Calculated properties

InGeTe3 (R-3), biaxially strained by -1.5% in the (0001) plane by PBEsol0 -> calculated direct band gap 1.823 eV
Ga2Mg2O2Se3 (P-3m1) by HSE06+D3(BJ) -> calculated direct band gap 1.071 eV, hole effective mass (harmonic mean over directions) 0.423 m0
VGaO4 (Cmcm) by DFT-PBEsol -> calculated direct band gap 3.187 eV
AlTlAgNaS4 (I-4) by HSEsol -> calculated direct band gap 2.332 eV
TlInF6 (R-3) by hybrid DFT (HSE06) -> calculated direct band gap 4.573 eV
LuYN2 (P-3m1), external pressure of 16 GPa by hybrid DFT (HSE06) -> calculated direct band gap 1.314 eV, median optical transition energy 4.517 eV
SnHfZn2O6 (R3) by DFT-PBEsol -> calculated direct band gap 2.312 eV
Bi2S3 (R-3c) by DFT (r2SCAN) -> calculated direct band gap 1.623 eV [expt.: Bi2S3 (Pnma): smallest direct gap 1.7 eV (electrodeposited film)]
rocksalt ZnS (Fm-3m), (001) plane strained biaxially by -2.4%, remaining dimensions unchanged by hybrid DFT (HSE06) (remark: doubtful) -> calculated direct band gap 3.497 eV [expt.: unstrained ZnS (cubic, F-43m): band gap 3.67 eV (298 K)]
MgLa2NbO6 (R-3) by r2SCAN+SOC -> calculated direct band gap 0.756 eV
ordered ZnSe0.2Te0.8 (I-4), fixed Zn5STe4 cell by GW (G0W0@r2SCAN) -> calculated direct band gap 2.526 eV, median optical transition energy 5.726 eV
Ag3TlZrS4 (P-43m), +1% biaxial strain in the (001) plane by optB88-vdW -> calculated direct band gap 2.443 eV
AlGaS2 (Cm) by DFT (LDA) -> calculated direct band gap 2.002 eV
ordered Cs0.5Rb0.5Ag3Te2 (C2/m), ε_[001] = +0.8%, uniaxial by hybrid DFT (HSE06) -> calculated direct band gap 2.960 eV, E_strained − E_unstrained 0.084 meV per atom, σ (uniaxial, tension positive) 0.086 GPa
BiNa5O5 (C2/m) by hybrid DFT (HSE06) -> calculated direct band gap 2.607 eV
AlCsSe2 (Immm), external pressure of 8 GPa by hybrid DFT (HSE06) -> calculated direct band gap 3.855 eV, median optical transition energy 7.612 eV
SnO2 (C2/m), on the lattice of PbO2 by evGW0@PBEsol -> calculated direct band gap 1.450 eV [expt.: unstrained SnO2 (rutile, P42/mnm): band gap 3.59 eV (direct forbidden)]
BiCsCl6 (R-3m) by SCAN -> calculated direct band gap 1.044 eV
ordered In0.6Al0.2Ga0.2P0.2As0.8 (C2), biaxially strained by -3% in the (100) plane by PBE0-1/3 (remark: doubtful: the cell may not be fully relaxed) -> calculated direct band gap 2.280 eV
WPb3O6 (Fm-3m) by HSE06@PBE -> calculated direct band gap 1.398 eV
ordered Mg0.5Zn0.5PbTe2 (Pmm2), fixed MgCd2ZnTe4 cell by DFT (r2SCAN) (remark: doubtful: the cells may differ in a second way, such as a distortion that only some of them made, so their differences needn't come from the stated change) -> calculated direct band gap 0.430 eV
C3H5AuClN (P2_1/m), external pressure of 2 GPa by rVV10 -> calculated direct band gap 3.212 eV
ordered In0.5Ga0.5P0.75As0.25 (R3m) by hybrid DFT (HSE06) -> calculated direct band gap 1.271 eV
C22H18N4O6S2 (P2_1/c), ε_[100] = +1%, uniaxial by HSE06+D3 -> calculated direct band gap 2.162 eV
Mo2AgLuO8 (P-3m1), external pressure of 15 GPa by N12-SX -> calculated direct band gap 4.071 eV [expt.: Mo2AgLuO8 (scheelite-type, I41/a) at ambient pressure: band gap 3.08 eV]
Hg3ZnBeTe5 (Pm), biaxially strained by -3% in the (001) plane by GW (G0W0@r2SCAN) -> calculated direct band gap 0.652 eV
ordered Ag2Sn0.5Si0.5S3 (Cm), applied [100]–[010] shear of +1.5% by hybrid DFT (HSE06) -> calculated direct band gap 1.106 eV, E_strained − E_unstrained 0.279 meV per atom, shear stress τ 0.258 GPa
C3H20N4S10 (Fmm2) by HSE06+D3 -> calculated direct band gap 2.467 eV
ScOF (Pmmn) by HSE06+D3(BJ) -> calculated direct band gap 6.518 eV
MgBeZn4S6 (Cm) by DFT-PBEsol -> calculated direct band gap 2.650 eV
YKCs2Br6 (Fm-3m), biaxially strained by +1.2% in the (001) plane by r2SCAN-L -> calculated direct band gap 4.568 eV
C5H3BrN2Se2 (P1), at 4 GPa by HSE06+D3 -> calculated direct band gap 3.161 eV, hole effective mass (harmonic mean over directions) 1.248 m0